[HSE06-D3(BJ) on r2SCAN+rVV10 geometries] an antiparallel bilayer of GaSe-type AlSe on SnS2 midway between AbC AccA and AbC BaaB stacking, sites lettered from the bottom, anions in capitals, strained to a common lattice (remark: not checked against measurements; sensitive to the layer spacing, which this method didn't relax): energy relative to AbC AccA stacking = 23.41 meV per unit cell
[PBEsol on r2SCAN geometries] F/Si(100) at a coverage of 13.5 atoms/nm² (starting from the clean p(2×2) buckled-dimer surface), one impact of a neutral 25 eV H atom, incident along the surface normal, on a trajectory passing 0.72 Å from the F atom 1.0 Å above the top and 1.81 Å from the Si atom 0.2 Å below the top, substrate at 0 K, at the moment of maximum force on the projectile (remark: not checked against measurements; one trajectory, not a mean): potential energy referenced to the undisturbed surface and a distant projectile = 14.63 eV
[r²SCAN] tetragonal MoSi₂(110) ∥ Ti(0001) coincidence interface with C on an Si site, most favourable solute site, one atom per 0.71 nm² of interface, 4:9 surface-cell matching, twisted by 0.1°, Ti lattice strained 2.8% and 2.5% (remark: an idealized interface, with no sites tried inside the Ti; a lower structure may exist; a lower, rearranged form isn't counted): r_min(C–Si) measured from the solute = 1.90 angstrom, r_min(C–Ti) measured from the solute = 2.17 angstrom, r_min(C–Mo) measured from the solute = 2.34 angstrom, site volume of the C solute from Voronoi tessellation = 12.1 Å³
[rev-vdW-DF2] Al(CH₃)₃ adsorbed on the CH₃CH(CH₃)O-precovered Al-terminated Al₃Ti(110) surface (3.6 CH₃CH(CH₃)O/nm²), 1.4 nm² of surface per periodic cell (remark: an adsorbed state may be short-lived): net adsorbate charge (Bader partitioning of the electron density) = -0.01 e, adsorption-induced work function change = 0.14 eV, highest-frequency harmonic mode of the adsorbate = 3009 1/cm
[HSE06 ΔSCF on r2SCAN geometries] cubic gallium antimonide, vacancy-Si pair (v(Sb)–Si(Sb)), charge +2, atom: Ga with 1 Si at 2.39 Å and 2 Sb at 2.64 Å, 2.4 Å from the defect (remark: such values missed their lab check, which had only other elements; one k-point can split like atoms by about 0.3 eV): Ga 2p binding energy shift with respect to the pristine bulk = 0.60 eV
[LAK on r2SCAN geometries] amorphous InGaZnO_x (In/Ga/Zn molar ratio 1/2/1), O atom (bonded to 1 In, 1 Ga and 1 Zn; 3.37 Å from the defect) at interstitial H (charge -1; as a hydroxyl; nearest metals Ga at 2.3 Å, Ga at 2.3 Å, Zn at 2.8 Å, Zn at 3.0 Å and In at 3.0 Å) (remark: such values missed their lab check; a learned potential made the glass; metals trap two of the electrons, and in HSE06 such forms are almost never as stable as charge +1; includes a lasting rearrangement of the glass): ¹⁷O QCC (C_Q) = 5.14 MHz
[r²SCAN] PdSi (palladium monosilicide) [Pnma, orthorhombic], MnP-type, b < a < c, (001)[010] shear, all other stress components relaxed (remark: the structure may change to another form before the highest stress; past the first instability in r2SCAN): true (Cauchy) shear stress when sheared by 17.5% = 7.59 GPa, true (Cauchy) shear stress when sheared by 21% = 8.08 GPa, true (Cauchy) shear stress when sheared by 24.5% = 8.76 GPa, true (Cauchy) shear stress when sheared by 26.6% = 8.89 GPa, true (Cauchy) shear stress when sheared by 28% = 8.87 GPa, true (Cauchy) shear stress when sheared by 29.8% = 8.54 GPa
[rev-vdW-DF2//r2SCAN+rVV10] bare Cu(111), reaction Me* + H* → CH4 (ligand's removal by adsorbed hydrogen; following CH4 → Me* + H*), 0.88 nm² cell (remark: not checked against measurements): activation barrier = 0.78 eV, Ea,rev (from adsorbed products) = 1.54 eV